Relaxed structures from a DFT study of randomly placed interstitial B atoms in RuAl (Pm-3m); 11.8 per 100 lattice sites

They can include metastable forms, forms that only their symmetry keeps from distorting, and reference structures, such as a clean host or a free molecule. Many lattices were held, and may come from another functional. Learned potentials proposed many of the starting structures, and made any amorphous part.

A periodic cell (106 Al, 25 B and 106 Ru atoms), relaxed in PBEsol with the lattice free:
237
Lattice="-0.042 -12.1969 6.1946 3.0588 -6.092 -12.397 15.1958 3.0816 3.057" pbc="T T T"
Al 4.505 -7.586 -10.848
Ru 9.294 -6.107 -9.465
Ru 6.097 -8.985 -9.365
Ru 2.916 -6.14 -9.322
Ru 12.13 -6.137 -9.346
Ru 6.046 -5.918 -9.335
Ru 3.012 -9.021 -9.221
Al 7.708 -10.499 -8.271
Al 7.685 -7.521 -8.26
Al 13.668 -4.553 -8.18
Al 10.63 -10.148 -7.958
Al 13.704 -7.605 -7.855
Al 4.113 -4.557 -7.869
Al 8.135 -4.577 -7.853
Al 4.571 -7.572 -7.805
B 6.128 -4.55 -7.76
Al 10.764 -4.512 -7.797
Al 16.677 -4.465 -7.789
Al 4.486 -13.697 -7.724
Al 4.582 -10.602 -7.698
Al 10.724 -7.419 -7.377
Ru 8.981 -12.1 -6.426
Ru 12.117 -12.131 -6.351
Ru 2.877 -15.262 -6.281
Ru 3.072 -9.103 -6.272
Ru 9.003 -9.085 -6.335
Ru 12.182 -9.07 -6.311
Ru 15.285 -9.045 -6.326
Ru 3.123 -6.121 -6.271
Ru 6.181 -6.055 -6.326
Ru 15.138 -5.906 -6.25
Ru 6.153 -3.113 -6.284
Ru 9.192 -3.056 -6.254
Ru 2.999 -3.022 -6.294
Ru 12.28 -3.032 -6.256
B 7.51 -10.647 -6.229
Ru 18.129 -9.06 -6.204
Ru 6.199 -9.032 -6.189
B 7.611 -7.487 -6.203
B 13.741 -4.452 -6.175
Ru 15.158 -3.008 -6.17
Ru 6.011 -15.227 -6.141
Ru 3.11 -12.177 -6.137
Ru 6.066 -12.098 -6.116
Ru 9.151 -6.107 -6.083
Ru 12.15 -5.899 -6.072
Al 10.534 -13.72 -5.291
Al 10.578 -10.698 -5.208
Al 13.743 -7.506 -5.122
Al 3.975 -16.861 -4.703
Al 8 -16.713 -4.706
B 5.992 -16.649 -4.657
Al 7.594 -13.695 -4.706
B 13.559 -12.105 -4.68
Al 16.689 -10.59 -4.661
Al 13.768 -10.124 -4.707
Al 4.587 -7.545 -4.681
Al 16.729 -7.516 -4.652
Al 2.03 -4.591 -4.737
Al 4.67 -4.563 -4.721
Al 16.677 -4.491 -4.674
Al 10.666 -4.086 -4.65
Al 16.639 -1.507 -4.669
Al 13.726 -1.443 -4.703
Al 4.401 -14.19 -4.607
Al 13.657 -14.103 -4.623
B 4.582 -12.183 -4.634
Al 4.508 -10.17 -4.601
Al 10.57 -8.12 -4.595
B 10.742 -6.098 -4.584
Al 7.64 -4.573 -4.61
Al 7.468 -10.654 -4.177
Al 13.662 -4.456 -4.158
Al 7.615 -7.688 -4.147
B 10.676 -13.658 -3.281
Ru 9.206 -15.125 -3.207
Ru 3.122 -12.154 -3.183
Ru 12.094 -12.141 -3.238
Ru 15.042 -12.11 -3.212
B 10.649 -10.652 -3.19
Ru 6.197 -2.963 -3.21
Ru 6.173 -15.3 -3.084
Ru 2.839 -15.234 -3.108
Ru 12.061 -15.156 -3.134
Ru 15.141 -15.167 -3.051
Ru 6.027 -12.315 -3.096
Ru 9.207 -12.201 -3.129
Ru 15.19 -8.974 -3.091
B 13.666 -7.603 -3.103
Ru 3.096 -6.182 -3.14
Ru 12.206 -6.16 -3.062
Ru 6.048 -6.087 -3.137
Ru 9.287 -6.105 -3.149
Ru 15.157 -6.095 -3.087
Ru 3.199 -3.065 -3.146
Ru 12.164 -9.151 -3.027
Ru 2.976 -9.044 -2.984
B 1.552 -7.527 -3.021
Ru 9.13 -3.012 -2.958
Ru 12.065 -2.933 -2.989
Ru 15.179 -2.903 -3.001
B 10.636 -1.511 -3.039
Ru 9.153 -9.263 -2.937
Ru 6.012 -9.115 -2.946
Al 1.668 -4.581 -1.993
Al 16.777 -4.53 -1.986
Al 7.679 -1.044 -1.72
Al 4.476 -13.761 -1.592
Al 7.63 -13.707 -1.552
Al 13.681 -13.663 -1.582
Al 16.571 -13.671 -1.628
Al 13.768 -10.603 -1.599
Al 16.686 -10.607 -1.628
Al 16.791 -7.508 -1.565
Al 4.58 -4.62 -1.596
B 7.578 -3.053 -1.56
Al 2.006 -1.537 -1.569
Al 4.639 -1.502 -1.633
Al 1.515 -10.675 -1.545
Al 4.506 -10.686 -1.514
Al 4.521 -7.634 -1.459
Al 10.633 -7.604 -1.521
Al 7.567 -5.064 -1.536
Al 10.677 -4.624 -1.462
B 15.214 -1.501 -1.525
Al 7.46 -10.694 -1.443
Al 7.509 -7.713 -1.392
Al 13.677 -4.553 -1.427
Al 13.222 -1.49 -1.399
Al 10.619 -13.689 -1.291
Al 10.637 -10.613 -1.175
Al 13.788 -7.508 -1.096
Al 1.404 -7.672 -1.002
Al 10.574 -1.625 -1.022
Ru 6.059 -3.086 -0.203
Ru 6.046 0.126 -0.221
Ru 2.954 -12.202 -0.125
Ru 9.078 -12.152 -0.054
Ru 12.234 -12.16 -0.127
Ru 15.201 -12.189 -0.103
Ru 12.217 -9.12 -0.058
Ru 9.019 -3.198 -0.058
Ru 9.032 -9.179 0.005
Ru 15.331 -9.068 -0.039
Ru 5.971 -6.151 0.033
Ru 9.105 -6.142 -0.012
Ru 2.974 -5.99 -0.018
Ru 12.188 -6.046 0.042
B 1.525 -4.505 0.014
Ru 3.025 -3.081 0.01
Ru 15.21 -3.008 -0.028
Ru 9.152 0.048 0.009
Ru 15.2 -0.047 -0.027
Ru 6.025 -12.367 0.056
Ru 5.949 -9.215 0.059
Ru 15.299 -5.924 0.118
Ru 12.147 -3.12 0.139
Ru 12.072 -0.003 0.119
Ru 2.989 0.107 0.119
Ru 2.901 -9.189 0.158
Al 7.543 -1.509 0.964
Al 13.756 -10.622 1.067
Al 10.654 -7.666 1.085
Al 10.773 -13.559 1.164
Al 4.085 -13.665 1.436
Al 4.538 -1.459 1.374
B 6.076 -13.776 1.499
Al 8.067 -13.713 1.512
Al 1.411 -11.169 1.506
Al 4.44 -10.724 1.487
Al 7.544 -10.684 1.453
Al 10.715 -10.64 1.456
Al 16.665 -10.647 1.49
Al 7.547 -7.669 1.467
Al 7.577 -4.678 1.461
Al 4.535 -4.585 1.458
Al 10.62 -4.636 1.545
Al 13.615 -1.519 1.549
Al 10.558 1.5 1.523
B 15.207 1.487 1.507
Al 1.446 -13.826 1.555
B 1.388 -9.159 1.588
Al 4.478 -7.623 1.553
Al 13.651 -7.648 1.565
Al 13.671 -4.6 1.612
Al 10.661 -1.553 1.611
Al 1.543 -7.138 1.689
Al 13.214 1.549 1.668
Al 1.481 -4.455 2.044
Ru 6.143 -2.926 2.77
Ru 9.241 -9.143 2.94
Ru 6.029 -12.168 2.97
Ru 9.3 -12.173 2.99
Ru 5.959 -9.26 3.03
Ru 15.062 -9.278 3.013
Ru 9.141 -3.007 2.955
B 7.686 -1.564 2.989
Ru 15.248 0.052 2.956
Ru 15.082 2.955 2.971
Ru 2.978 -12.197 3.077
Ru 12.17 -12.154 3.051
B 13.65 -10.723 3.076
Ru 12.15 -9.197 3.107
Ru 2.863 -9.077 3.055
B 10.573 -7.641 3.075
Ru 12.019 -6.24 3.079
Ru 6.133 -6.131 3.065
Ru 9.07 -6.144 3.098
Ru 12.101 -0.033 3.094
Ru 15.121 -12.216 3.172
Ru 15.121 -6.242 3.161
Ru 3.057 -6.033 3.193
Ru 12.253 -3.112 3.163
Ru 15.174 -2.851 3.155
Al 7.607 -8.089 4.412
B 6.028 -10.654 4.481
Al 8.054 -10.674 4.542
B 7.549 -6.079 4.548
Al 4.023 -10.624 4.606
Al 4.456 -7.648 4.564
Al 10.627 -4.535 4.58
B 13.719 -3.034 4.615
Al 1.356 -10.677 4.676
Al 10.722 -10.672 4.672
Al 13.614 -7.753 4.688
Al 13.538 -5.044 4.65
Al 13.694 -1.019 4.672
Al 13.564 -10.716 5.082
Al 10.652 -7.655 5.06
Ru 5.967 -9.162 5.989
Ru 15.147 -6.156 6.146
Ru 9.104 -9.197 6.157
Ru 12.118 -9.152 6.242
Ru 15.154 -9.262 6.285
Ru 12.015 -6.068 6.306
Al 7.629 -10.626 7.657
Al 13.576 -7.62 7.724

A periodic cell (106 Al, 25 B and 106 Ru atoms), relaxed in PBEsol with the lattice free:
237
Lattice="-3.0758 6.139 -12.1075 3.1551 -12.2807 -6.0751 -15.4376 -3.008 0.0453" pbc="T T T"
Ru -15.319 -9.088 -18.038
Al -10.696 -7.271 -16.723
B -4.537 -6.031 -16.675
Al -4.78 -4.016 -16.705
Al -7.692 -7.638 -16.603
B -1.466 -6.053 -16.628
Al -1.459 -4.02 -16.594
Al -13.807 -7.623 -16.144
Ru -6.096 -6.063 -15.275
Ru -9.245 -9.223 -15.188
Ru -0.005 -6.155 -15.179
Ru -9.19 -6.133 -15.181
Ru -3.051 -6.014 -15.2
Ru -3.174 -2.953 -15.161
Ru -12.226 -9.363 -15.138
Ru -12.185 -6.138 -15.125
Ru -12.17 -3.115 -15.137
Ru -9.096 -3.116 -15.133
Ru -6.279 -2.827 -15.149
Ru -15.293 -5.955 -14.953
Ru -15.33 -3.113 -14.935
Al -10.625 -1.499 -14.117
B -3.091 -4.464 -13.751
B -12.185 -10.854 -13.655
Al -10.694 -7.667 -13.691
Al -7.777 -7.677 -13.683
B -3.101 -7.562 -13.747
Al -7.744 -4.971 -13.689
Al -13.345 -4.593 -13.668
Al -14.152 -10.67 -13.583
Al -5.112 -7.557 -13.618
Al -10.618 -4.607 -13.644
Al -1.065 -4.606 -13.59
Al -5.112 -4.435 -13.643
B -7.696 -2.951 -13.642
Al -17.01 -1.521 -13.568
Al -1.977 -1.424 -13.626
Al -4.739 -1.327 -13.649
Al -7.717 -0.944 -13.607
Al -4.696 1.575 -13.628
Al -7.69 1.704 -13.61
Al -1.144 -7.738 -13.488
Al -13.711 -7.605 -13.518
B -15.382 -4.554 -13.422
Al -13.801 -1.565 -13.448
Ru -12.234 -9.32 -12.258
Ru -3.187 -6.063 -12.338
Ru -3.247 -3.072 -12.23
Ru -9.216 -2.907 -12.197
Ru -6.262 -2.841 -12.192
Ru -9.192 -9.099 -12.149
Ru -6.222 -9.107 -12.119
Ru -3.013 -9.035 -12.117
Ru -12.112 -6.143 -12.148
Ru -9.167 -6.107 -12.051
Ru -12.087 -2.964 -12.118
B -10.665 -1.448 -12.113
Ru -12.198 -0.086 -12.052
Ru -3.156 0.042 -12.109
Ru -3.086 2.969 -12.11
Ru -6.193 3.087 -12.091
Ru 0.153 -9.149 -11.974
Ru -15.377 -6.102 -11.974
Ru -6.241 -6.037 -12.047
Ru 0.136 -6.044 -11.979
Ru -15.459 -3.072 -12.044
Ru -15.421 -0.028 -12.015
Ru -9.301 0.055 -12.012
Ru -6.18 0.139 -12.024
Ru -15.456 3.045 -12.013
Ru -12.439 3.038 -11.955
Ru -9.28 3.026 -12.05
Al -13.665 -4.546 -11.045
B -10.605 -12.35 -10.651
Al -13.375 -7.663 -10.682
Al -13.761 -10.663 -10.564
Al -5.049 -10.633 -10.591
B -3.039 -10.634 -10.647
Al -7.756 -10.382 -10.604
Al -10.684 -10.307 -10.594
Al -10.655 -7.61 -10.635
Al -4.697 -7.614 -10.626
Al -1.518 -7.589 -10.559
B -7.732 -5.996 -10.598
Al -10.719 -4.601 -10.607
Al -4.73 -4.503 -10.62
Al -1.997 -4.535 -10.641
Al -7.663 -4.017 -10.606
Al -1.648 -1.531 -10.611
Al -4.651 -1.433 -10.6
Al -4.633 1.51 -10.554
Al -1.611 1.458 -10.575
Al -7.766 4.221 -10.576
Al -4.567 4.202 -10.642
Al -7.683 -7.945 -10.51
B 0.04 -4.561 -10.477
Al -13.775 -1.653 -10.541
Al -7.68 -1.357 -10.537
Al -13.769 0.993 -10.457
Al -17.013 1.447 -10.538
Al -10.807 1.543 -10.529
Al -7.704 1.551 -10.532
B -13.947 3.003 -10.534
Al -10.717 -1.549 -10.12
Ru -12.084 -12.222 -9.255
Ru -9.05 -12.259 -9.167
Ru -3.17 -9.197 -9.229
Ru -6.259 -6.064 -9.16
Ru -3.232 -6.108 -9.201
Ru -6.091 -12.359 -9.103
Ru -12.257 -9.169 -9.108
Ru -12.38 -6.057 -9.069
Ru -9.174 -6.08 -9.129
Ru 0.013 -6.113 -9.064
B -13.931 -4.622 -9.056
Ru -12.342 -3.223 -9.074
Ru -9.288 -3.136 -9.051
Ru 0.044 -3.088 -9.072
Ru -6.082 -2.967 -9.123
Ru -3.144 -2.999 -9.123
Ru -3.129 -0.008 -9.089
Ru -3.092 3.036 -9.064
Ru -9.383 3.107 -9.086
Ru -9.188 -9.192 -9.019
Ru -6.148 -9.155 -9.017
Ru 0.236 -9.112 -8.961
Ru -15.355 -3.127 -9.037
Ru -6.132 3.203 -8.99
Ru -15.462 -0.125 -8.92
Ru -12.194 -0.084 -8.938
Ru -9.142 0.062 -8.924
Ru -6.215 0.091 -8.946
Al -10.765 -7.602 -7.986
Al 2.141 -10.703 -7.671
Al -7.72 -1.955 -7.682
Al -13.347 -10.72 -7.56
Al -10.654 -10.728 -7.608
Al -7.635 -10.705 -7.566
Al -4.642 -10.702 -7.582
Al -1.939 -10.57 -7.583
Al -7.668 -7.663 -7.563
Al -4.744 -7.562 -7.602
B 0.049 -7.593 -7.57
Al -2.003 -7.526 -7.622
Al -10.733 -4.677 -7.578
Al -7.658 -4.622 -7.585
Al -1.69 -4.573 -7.605
Al -4.635 -4.531 -7.646
B -15.395 -1.669 -7.554
Al -1.631 -1.557 -7.604
Al -4.607 -1.439 -7.585
Al -10.739 1.606 -7.565
B 0.106 -10.681 -7.467
Al -13.79 -7.671 -7.512
Al -13.368 -1.702 -7.474
Al -10.682 -1.659 -7.464
B -7.647 0.064 -7.492
Al -13.345 1.488 -7.461
Al -1.976 1.508 -7.501
Al -4.614 1.588 -7.536
Al -7.771 2.07 -7.546
Al -13.832 -4.759 -7.054
Ru -9.276 -12.365 -6.148
Ru -6.113 -12.21 -6.11
Ru -9.262 -9.241 -6.092
Ru -6.11 -9.222 -6.105
Ru -3.228 -9.056 -6.104
Ru 0.02 -9.105 -6.136
Ru 0.044 -6.153 -6.118
Ru -3.258 -6.032 -6.108
Ru -9.23 -3.195 -6.079
Ru -15.489 -3.08 -6.095
Ru -6.073 -2.995 -6.132
Ru -3.161 -2.963 -6.121
Ru -15.239 -0.068 -6.076
Ru -9.298 0.054 -6.071
B -10.73 -13.816 -6.043
Ru -12.147 -12.206 -5.971
Ru -2.96 -12.208 -6.005
Ru -12.156 -9.185 -5.996
B -10.645 -7.754 -6
Ru -12.128 -6.271 -5.972
Ru -9.217 -6.249 -6.026
Ru -6.263 -6.054 -6.023
Ru -12.204 -3.298 -5.976
Ru -0.066 -3.208 -6.021
Ru -3.101 -0.012 -5.969
Ru -6.165 0.227 -6.025
Ru 0.118 -12.157 -5.945
Ru -12.204 -0.132 -5.898
Al -7.677 -1.481 -5.058
Al -7.638 -8.105 -4.666
Al -7.645 -10.751 -4.582
Al -4.623 -10.709 -4.609
Al -4.694 -7.544 -4.581
Al -1.673 -7.449 -4.614
B -7.685 -6.084 -4.589
B -0.002 -4.601 -4.576
Al -4.664 -4.437 -4.56
Al -2.031 -4.449 -4.57
Al -13.791 -2.128 -4.587
Al -1.606 -1.575 -4.551
Al -10.656 -10.724 -4.487
Al 1.627 -7.533 -4.521
Al -10.698 -4.741 -4.477
Al -7.575 -4.08 -4.497
Al -10.739 -2.087 -4.467
Al -4.617 -1.463 -4.529
B -10.651 -0.081 -4.487
Al -1.46 1.476 -4.55
Al -13.409 -7.709 -4.412
Al -13.838 -4.806 -4.385
Al -4.181 1.573 -4.433
Al -10.691 -7.693 -3.989
Ru -0.055 -6.038 -3.162
Ru -9.075 -6.073 -3.079
Ru -3.154 -5.986 -3.059
Ru -6.168 -5.903 -3.12
Ru -0.08 -3.155 -3.082
Ru -6.254 0.099 -3.079
Ru -15.455 -3.129 -3.045
Ru -3.173 -2.9 -2.972
Ru -6.179 -2.82 -2.959
B -7.677 -1.439 -3.028
Ru -12.24 -3.295 -2.859
Ru -9.123 -2.993 -2.891
Ru -12.244 -6.134 -2.807
Ru -3.03 0.136 -2.802
Al -13.754 -1.58 -1.985
Al -10.304 -4.669 -1.482
Al -14.342 -4.629 -1.457
Al -7.611 -4.559 -1.454
Al -1.597 -1.591 -1.464
Al -10.776 -1.556 -1.446
Al -4.642 -1.46 -1.424
B -12.321 -4.664 -1.276
Al -7.733 -1.564 -1.025

A periodic cell (106 Al, 25 B and 106 Ru atoms), relaxed in PBEsol with the lattice free:
237
Lattice="0.0351 -6.0431 12.2625 -9.2727 9.0539 6.0996 -12.4204 -9.0738 -3.1053" pbc="T T T"
Al -10.922 -7.665 -1.567
Al -13.951 -7.593 -1.589
B -6.249 -4.549 -1.414
Ru -12.432 -9.05 -0.058
Ru -15.565 -5.989 -0.112
Ru -9.426 -3.013 -0.109
Ru -12.563 -6.115 0
Ru -6.139 -3.063 -0.001
Ru -9.423 -6.031 0.089
B -9.372 -4.48 1.424
Al -10.871 -1.493 1.436
Al -11.001 -7.579 1.549
Al -7.357 -4.656 1.527
Al -11.398 -4.555 1.524
Al -17.009 -4.459 1.524
Al -14.025 -4.504 1.502
B -4.667 -3.147 1.49
Al -7.748 -1.561 1.477
Al -13.885 -7.583 1.563
Al -1.451 -1.528 1.568
Al -4.645 -1.207 1.626
Al -4.516 1.158 1.621
Ru -12.549 0.005 2.837
Ru -9.341 -3.068 2.863
Ru -6.151 -3.055 2.93
Ru -9.298 -0.077 2.931
Ru -9.451 -9.174 2.988
Ru -15.456 -5.983 3.011
Ru -9.453 -5.981 2.95
Ru -3.186 -3.052 3.033
Ru -15.446 -2.901 3.032
B -14.037 -1.468 2.979
Ru -21.663 -0.053 3.034
Ru -18.521 0.042 3.034
Ru -9.202 3.112 2.977
Ru -12.479 -9.092 3.104
Ru -6.198 -6.174 3.117
Ru -12.509 -6.035 3.117
Ru -18.532 -2.974 3.062
Ru -12.505 -2.876 3.053
Ru -2.969 -0.119 3.14
Ru -15.553 0.029 3.105
Ru -6.311 0.134 3.096
Ru -6.191 3.101 3.074
Al -10.865 1.43 4.063
Al -7.802 -4.57 4.413
Al -10.951 -10.633 4.547
Al -11.041 -7.572 4.545
Al -8.324 -7.567 4.464
Al -4.657 -4.591 4.488
Al -17.002 -4.51 4.485
Al -13.981 -4.487 4.533
Al -10.918 -4.505 4.49
B -3.165 -1.633 4.542
Al -20.141 -1.535 4.548
Al -10.833 -1.499 4.47
Al -7.843 -1.547 4.479
Al -5.147 -1.452 4.513
Al -8.2 1.495 4.544
Al -13.962 -10.679 4.577
Al -13.99 -7.585 4.55
Al -1.207 -1.551 4.573
Al -17.072 -1.507 4.609
Al -13.914 1.477 4.551
Al -4.144 1.518 4.553
B -6.183 1.59 4.556
Al -10.726 4.509 4.623
B -6.312 -7.633 4.661
Al -13.46 4.459 4.669
Al -13.978 -1.517 4.978
Al -17.152 1.464 5.032
Al -7.746 4.584 5.077
Ru -9.306 -3.033 5.906
Ru -12.456 -9.178 6.033
Ru -15.583 -9.112 5.96
B -16.983 -7.597 6.03
Ru -6.156 -6.14 6.007
Ru -3.033 -3.08 5.998
Ru -6.24 -3.044 5.963
Ru -3.037 -0.191 6.038
Ru -6.301 0.043 6.018
Ru -15.407 2.976 6.043
Ru -6.14 2.991 6.031
Ru -12.414 -12.105 6.143
Ru -15.492 -6.112 6.106
Ru -9.484 -6.094 6.051
Ru -12.544 -5.94 6.144
Ru -15.54 -3.076 6.057
Ru -18.562 -3.02 6.135
Ru -12.304 -2.937 6.141
Ru -12.286 -0.003 6.096
Ru -9.311 -0.005 6.096
Ru -15.475 0.074 6.126
B -10.728 1.425 6.086
Ru -12.209 2.839 6.052
Ru -9.404 -9.044 6.166
Ru -18.674 -0.094 6.192
Ru -9.298 2.954 6.238
Ru -9.309 6.031 6.186
Ru -12.402 5.987 6.257
Al -7.823 -4.563 7.065
Al -4.576 1.437 7.143
Al -4.714 -4.49 7.192
Al -13.994 -8.042 7.505
Al -11.331 -7.582 7.533
B -9.289 -7.526 7.52
Al -10.754 -4.507 7.549
Al -4.632 -1.583 7.527
Al -16.708 -1.463 7.548
B -12.255 -1.496 7.527
Al -13.926 -10.707 7.637
Al -10.918 -10.631 7.625
B -13.975 -6.019 7.552
Al -17.066 -4.535 7.605
B -18.631 -1.634 7.64
Al -20.557 -1.541 7.62
Al -7.575 -1.544 7.552
Al -14.273 -1.429 7.624
Al -7.634 1.501 7.624
Al -13.803 3.937 7.632
Al -10.792 4.491 7.589
Al -7.25 -7.577 7.729
Al -4.53 -7.58 7.746
Al -13.919 -4.021 7.675
Al -10.251 -1.587 7.692
Al -13.904 1.366 7.652
Al -17.135 1.475 7.712
Al -7.627 4.548 7.698
Al -16.88 -7.524 8.036
Al -10.632 1.466 8.104
Al -1.525 -4.572 8.167
Ru -9.047 -6.021 8.973
Ru -12.445 -12.162 9.139
Ru -9.328 -12.163 9.093
Ru -9.38 -8.912 9.113
Ru -15.352 -5.936 9.055
Ru -12.447 -5.873 9.121
B -7.532 -4.558 9.096
Ru -8.959 -3.082 9.122
Ru -18.683 -3.037 9.114
Ru -12.3 -0.136 9.068
Ru -6.028 -0.049 9.075
Ru -5.977 2.995 9.073
Ru -9.217 5.965 9.105
Ru -15.366 -9.122 9.155
Ru -12.317 -9.125 9.22
Ru -18.582 -6.045 9.221
B -4.526 -4.556 9.208
Ru -6.049 -3.112 9.15
Ru -3.15 -3.05 9.25
Ru -15.63 -2.995 9.159
Ru -12.102 -3.008 9.161
Ru -9.044 -0.022 9.247
Ru -12.315 2.898 9.178
Ru -9.041 2.952 9.237
Ru -6.086 -5.991 9.281
Ru -3.148 -6.045 9.33
Ru -15.57 0.047 9.25
Ru -6.211 -9.109 9.384
Al -13.946 -1.578 10.238
Al -10.762 4.487 10.231
Al -8.256 -10.601 10.627
Al -13.857 -7.548 10.56
Al -10.737 -7.049 10.555
Al -17.15 -4.486 10.624
Al -10.248 -4.451 10.64
B -12.304 -4.447 10.615
Al -7.141 1.526 10.589
Al -10.997 -11.075 10.719
Al -13.89 -10.602 10.718
B -10.821 -9.054 10.651
B -18.583 -7.592 10.688
Al -16.539 -7.46 10.671
Al -20.205 -4.568 10.737
Al -14.35 -4.434 10.707
Al -17.161 -1.488 10.685
Al -10.694 -1.499 10.687
Al -7.544 -1.496 10.653
Al -4.55 -1.499 10.75
Al -13.591 1.429 10.704
B -9.149 1.536 10.697
Al -7.673 4.532 10.728
Al -4.549 -7.591 10.821
Al -7.687 -7.549 10.769
Al -11.141 1.406 10.83
Al -1.533 -4.57 10.859
Al -7.519 -4.48 11.142
Al -4.528 -4.579 11.229
Ru -12.321 -9.002 12.102
Ru -18.659 -6.176 12.132
Ru -12.294 -5.86 12.124
Ru -18.675 -2.984 12.146
Ru -9.332 0.086 12.143
Ru -9.155 -6.071 12.208
Ru -15.524 -5.958 12.188
Ru -12.401 -3.029 12.165
Ru -15.49 -2.856 12.207
Ru -9.166 -2.907 12.184
Ru -15.393 -0.027 12.223
Ru -9.361 3.022 12.16
B -10.858 4.478 12.244
Ru -15.416 -9.031 12.254
Ru -6.145 -6.108 12.336
Ru -2.962 -6.141 12.338
B -13.913 -1.544 12.254
Ru -12.42 -0.139 12.325
Ru -6.097 0.084 12.276
Ru -12.316 3.026 12.291
Ru -9.372 5.876 12.292
Ru -3.074 -2.975 12.38
Ru -6.024 -2.91 12.391
Al -13.877 -7.455 13.238
Al -17.202 -4.514 13.272
Al -7.741 -1.363 13.347
Al -10.344 -4.485 13.631
Al -20.187 -4.579 13.729
B -12.398 -4.502 13.676
Al -17.121 -1.494 13.725
Al -17.011 -7.538 13.753
Al -7.652 -4.493 13.79
Al -14.447 -4.439 13.815
Al -10.767 -1.471 13.791
Al -4.555 -0.978 13.844
Al -8.19 1.559 13.791
B -4.592 -2.936 13.867
Al -10.871 1.508 13.862
Al -13.953 -1.472 14.274
Ru -12.305 -3.098 15.16
B -17.084 -4.541 15.288
B -7.66 -1.483 15.338
Ru -6.247 0.019 15.342
Ru -15.666 -3.014 15.433
Ru -9.204 -0.083 15.358
Ru -12.268 -0.008 15.391
Ru -9.293 2.965 15.426
Al -10.739 1.462 16.914
Al -7.727 1.497 16.944
